Simulation summary

[r²SCAN+U] NiMnO2(OH) (space group Cmc21): mean Ni spin magnetic moment including the spin polarization it induces = 2 Bohr magnetons, mean Mn spin magnetic moment including the spin polarization it induces = 4 Bohr magnetons
[r²SCAN] Pd3CuZn2 (space group P4/mmm): free-carrier plasma energy without interband screening = 6.36 eV, smallest eigenvalue of the unscreened plasma frequency tensor = 5.95 eV, plasmonic figure of merit −ε′/ε″ at 633 nm = 0.47, solar absorptance of an opaque sample = 35 %, VLT (10 nm film) = 30 %, energy width ΔE of the hyperbolic window = 0.00 eV